Simulation summary

an O vacancy near the interface of amorphous Al2O3 on bixbyite In2O3(001) (4.7 Å into the bixbyite In2O3 from interface 1, at a site bonded to 4 In, Fermi level at the VBM of bixbyite In2O3, against O2 molecules) was studied in DFT (r2SCAN) (remark: one site in one model; not checked against measurements), where its formation energy (q = +2) equals 0.55 eV, its formation energy (q = +1) equals 2.29 eV and its formation energy (q = 0) equals 4.22 eV. CHOH* on ScSi(010) (Sc/Si termination, cell with c < a < b) was studied in RPBE//rev-vdW-DF2 (remark: the same calculation in rev-vdW-DF2 missed its lab check), where its formation energy relative to CH4(g), H2O(g) and H2(g) equals 2.32 eV. substitutional N at the O site in amorphous InGaZnO4 (at an O site originally bonded to Ga at 1.82 Å, In at 2.10 Å, In at 2.11 Å, Fermi level at the conduction band minimum, against ½N2 and ½O2) was studied in DFT (r2SCAN) (remark: a learned potential made the glass; not checked against measurements, and a related check on crystals missed; a single hole may be bound too weakly; one site in one model), where its defect formation energy, q = 0 equals 4.44 eV. NbBr adsorbed on Si-terminated NbSi2(10-12) was studied in rev-vdW-DF2 (remark: this method missed its lab check), where its formation energy, ΔE_form, using solid Nb, HBr gas and H2 gas as references equals -2.02 eV. cyclo[CCCH(O)CHCHCH] adsorbed on Rh(211) was studied in RPBE//rev-vdW-DF2 (remark: the same calculation in rev-vdW-DF2 missed its lab check), where its formation energy relative to H2O(g), CH4(g) and H2(g) equals 8.90 eV. MoBr2/Mo3Si(110) (Si-terminated) was studied in r2SCAN+rVV10//rev-vdW-DF2 (remark: the same calculation in rev-vdW-DF2 missed its lab check), where its formation energy, ΔE_form, using solid Mo, HBr gas and H2 gas as references equals -2.55 eV. Cl on O's site in amorphous In-Ga-Zn oxide (In:Ga:Zn = 2:3:1) (at an O site originally bonded to Ga at 1.83 Å, In at 2.01 Å, In at 2.33 Å, Fermi level at the conduction band minimum, against ½Cl2 and ½O2) was studied in DD-PBE0 (remark: a learned potential made the glass; not checked against measurements; one site in one model; the ion has left its site, so it's more like an interstitial near a neutral vacancy), where its defect formation energy, q = -1 equals 2.06 eV. cyclo[C(CHCH)CHCHCHCH] adsorbed on Mo(110) was studied in r2SCAN+rVV10//rev-vdW-DF2 (remark: the same calculation in rev-vdW-DF2 missed its lab check), where its formation energy relative to CH4(g) and H2(g) equals 5.52 eV. Within RPBE//rev-vdW-DF2, Al(N(CH3)2)F bound to the mixed Al–Ni termination of NiAl(110) (remark: the same calculation in rev-vdW-DF2 missed its lab check) is found to have a formation energy relative to Al(s), CH4(g), NH3(g), HF(g) and H2(g) of -0.15 eV. an interstitial O2 molecule in a-InZnO with In:Zn = 2:1 (at a site beside a void where it rests at charge 0 as a triplet O2 molecule, with O bonded to Zn at 2.33 Å, and O bonded to Zn at 2.35 Å, Fermi level at the conduction band minimum, against O2 gas) was studied in DD-PBE0 (remark: a learned potential made the glass; not checked against measurements, and a related check on crystals missed; without dispersion; one site in one model), where its defect formation energy, q = 0 equals 1.31 eV. c-[C(CH2CH3)(SiCl2)CHCHCHCH] adsorbed on CoSi2(111) with Si termination was studied in RPBE//rev-vdW-DF2 (remark: the same calculation in rev-vdW-DF2 missed its lab check), where its reaction energy of formation from gaseous CH4, SiH4, HCl and H2 equals 7.36 eV. an interstitial O2 molecule in a-InGaZnO of composition In:Ga:Zn = 2:1:1 (at a site beside a void where it rests at charge 0 as a triplet O2 molecule, with O bonded to In at 2.61 Å, and O bonded to Zn at 2.30 Å, Fermi level at the conduction band minimum, against O2 gas) was studied in DD-PBE0 (remark: a learned potential made the glass; not checked against measurements, and a related check on crystals missed; without dispersion; one site in one model; includes a lasting rearrangement of the glass), where its defect formation energy, q = -1 equals 0.24 eV and its defect formation energy, q = -2 equals -0.79 eV.